Simulation summary

According to PET-MAD-S 1.6 (machine-learned potential), Na₂KAt₃ (P3̄m1, trigonal) has a G_H of 5.00 GPa, an E_Hill of 13.09 GPa, a C11 of 17.51 GPa, a C12 of 7.17 GPa, a C13 of 9.36 GPa and a C33 of 16.13 GPa.
According to optB88-vdW, MgRuGa (Cmcm, orthorhombic) (remark: doubtful: it includes the strain energy of another functional's geometry) has a ΔE_f of -0.24 eV atom⁻¹.